Computed values

SiMe3Cl adsorbed on bare zinc-blende ZnS(110) (coverage 0.82 per nm², intact) was studied in r2SCAN+rVV10, where its deformation energy of the surface equals 0.10 eV, its deformation energy of the adsorbate equals 0.09 eV, its interaction energy of the deformed adsorbate and surface equals -0.88 eV and its nonlocal dispersion term of the adsorption energy equals -0.35 eV.
Within r2SCAN+rVV10, NiCp2 adsorbed on TiN(111), with a full layer of NH in the places of the next N (coverage 1.08 per nm², intact) (remark: an idealized termination) is found to have a deformation energy of the surface of 0.02 eV, a deformation energy of the adsorbate of 0.00 eV, an interaction energy of the deformed adsorbate and surface of -0.61 eV and a nonlocal dispersion term of the adsorption energy of -0.46 eV.
Within r2SCAN+rVV10, HCOOH on the bare platinum (111) surface (coverage 0.94 per nm², intact) is found to have a deformation energy of the surface of 0.04 eV, a deformation energy of the adsorbate of 0.14 eV, an interaction energy of the deformed adsorbate and surface of -0.95 eV, a nonlocal dispersion term of the adsorption energy of -0.26 eV, a zero-point energy change on adsorption of 0.00 eV and a highest harmonic wavenumber of the adsorbate of 3086 cm-1.
SiH(NMe2)3 adsorbed on W(110), with half a layer of O in threefold hollows (2×1) (coverage 0.88 per nm², intact) was studied in r2SCAN+rVV10 (remark: at best metastable, as a reacted form is lower in r2SCAN+rVV10), where its deformation energy of the surface equals 0.73 eV, its deformation energy of the adsorbate equals 2.90 eV, its interaction energy of the deformed adsorbate and surface equals -4.97 eV and its nonlocal dispersion term of the adsorption energy equals -1.10 eV.
Within r2SCAN+rVV10, Ta(NMe2)5 adsorbed on fluorinated bixbyite In2O3(111), with 3.4 bridging F per nm² (coverage 0.56 per nm², intact) (remark: a bond of the surface opens) is found to have a deformation energy of the surface of 1.41 eV, a deformation energy of the adsorbate of 2.70 eV, an interaction energy of the deformed adsorbate and surface of -6.21 eV and a nonlocal dispersion term of the adsorption energy of -1.10 eV.
ZrCl4 adsorbed on graphite(0001) (coverage 0.77 per nm², intact) was studied in r2SCAN+rVV10, where its deformation energy of the surface equals 0.00 eV, its deformation energy of the adsorbate equals 0.01 eV, its interaction energy of the deformed adsorbate and surface equals -0.50 eV, its nonlocal dispersion term of the adsorption energy equals -0.37 eV, its zero-point energy change on adsorption equals 0.01 eV and its highest harmonic wavenumber of the adsorbate equals 422 cm-1.
CoCp(CO)2 adsorbed on GaN(0001), with OH on three in four of the top Ga atoms and H2O on the rest (coverage 0.95 per nm², intact) was studied in r2SCAN+rVV10 (remark: the slab has an unscreened polarization field; the surface is metastable, as it has a lower form), where its deformation energy of the surface equals 0.04 eV, its deformation energy of the adsorbate equals 0.00 eV, its interaction energy of the deformed adsorbate and surface equals -0.68 eV and its nonlocal dispersion term of the adsorption energy equals -0.37 eV.
RuCp2 adsorbed on bare rutile GeO2(110) (coverage 0.93 per nm², intact) was studied in r2SCAN+rVV10, where its deformation energy of the surface equals 0.96 eV, its deformation energy of the adsorbate equals 1.65 eV, its interaction energy of the deformed adsorbate and surface equals -3.73 eV and its nonlocal dispersion term of the adsorption energy equals -0.63 eV.